With r2SCAN, we obtain for the amorphous Hf0.3Ti0.7O2/Si heterojunction (remark: a learned potential made the glass; this method failed its lab check) a dielectric film density of 4.977 g cm⁻³ and an optical permittivity of the dielectric of 4.516. Calculations on the amorphous Ca0.8Si0.2O1.2/Si heterojunction with r2SCAN (remark: a learned potential made the glass; this method failed its lab check) yield a dielectric film density of 2.894 g cm⁻³ and an optical permittivity of the dielectric of 2.987.